Calculated properties

the transition state of the gas-phase ligand exchange IrCl3 + Si2H6 → IrHCl2 + SiH3SiH2Cl, triplet path / ωB97X-D3(BJ) / length of the Ir-Cl bond being cleaved: 2.38 Å / Mayer bond order (MBO) of the Ir–Cl bond being broken: 0.56 / length of the Si-H bond being cleaved: 3.32 Å / Mayer bond order (MBO) of the Si–H bond being broken: 0.00 / length of the developing iridium–hydrogen bond: 1.59 Å / Mayer's bond order for the nascent iridium-hydrogen bond: 0.87
LaO⁺ + OH dissociation channel of isolated LaO(OH)⁺ / ωB97M-V//ωB97X-D3(BJ) (remark: not checked against measurements) / ΔE of dissociation at 0 K: 1.88 eV
clean Co(0001) surface, surface Co atom (bonded to H and 9 Co; level with the adsorbate-free surface's top heavy atom; one of 6 alike) beside reacted GeH4 (split into GeH (on Co) and 3 × H (on Co)), adsorbate coverage of 1.19 per nm² / RPBE ΔSCF on r2SCAN+rVV10 geometries (remark: its lab check passed, but had no case like this; other products may be lower; about the mean of a spin-split line) / Co 2p3/2 binding energy shift relative to the substrate peak: -0.13 eV
the reaction Ru(chd)(CO)3* + O* → Ru(cyclo[CH2CHCHCHCHCH])(CO)3* + OH* on Ru(0001), chd: 1,3-cyclohexadiene / harmonic transition-state theory on r2SCAN+rVV10//rev-vdW-DF2 (remark: the same calculation in rev-vdW-DF2 missed its lab check on barriers) / common logarithm of the rate constant of the forward reaction in s⁻¹ per site, at 200 °C and unit coverages: -5.2 / common logarithm of the rate constant of the forward reaction in s⁻¹ per site, at 300 °C and unit coverages: -2.1 / common logarithm of the rate constant of the forward reaction in s⁻¹ per site, at 400 °C and unit coverages: 0.2 / log10 of the reverse reaction rate per site in s⁻¹ at unit coverages and 300 °C: -0.9